Simulation summary

RPBE//r2SCAN+rVV10 gives the etch step *RhBr + *Br → RhBr2(g) (the Rh is an adatom, and takes Br from the terrace) on Rh(111) bearing 4.0 terrace Br per nm² (cell area 0.99 nm²) (remark: not checked against measurements; a higher saddle may lie on the way; another form of the site takes a further ligand with no barrier; its electronic state is in doubt; r2SCAN+rVV10's magnetism here may be an artefact) a kinetic barrier of 0.09 eV and a reverse barrier height referenced to the adsorbed products of 0.44 eV.
scalar-relativistic r2SCAN gives an isolated pair of neutral Xe and Ba atoms (lowest electronic state found, relative to the separate atoms) (remark: not checked against measurements) an E_int at R = 0.35 Å of 10633.9 eV, an E_int at R = 0.4 Å of 7366.4 eV, an E_int at R = 0.45 Å of 5270.8 eV, an E_int at R = 0.5 Å of 3833.9 eV, an E_int at R = 0.6 Å of 2105.4 eV and an E_int at R = 0.7 Å of 1284.3 eV.
optB88-vdW//rev-vdW-DF2 predicts that the reaction cyclo[C(CH2)CHCHCHCHCH]* + O* → cyclo[C(CH)CHCHCHCHCH]* + OH* on Mo(110) (remark: the same calculation in rev-vdW-DF2 missed its lab check) has an activation energy relative to the separately adsorbed reactants of 1.57 eV.
PBEsol predicts that the N vacancy in TiN(001)/a-SiO2/TiN(001) with Δn_O = +1.7 nm⁻² (electrode side of interface 1, 4.2 Å from the interface, 6 Ti neighbours, 8.6×10¹³ /cm²) (remark: one site in one model; not checked against measurements) has an E_f at the electrode's EF (N2 molecule reference) of 2.98 eV.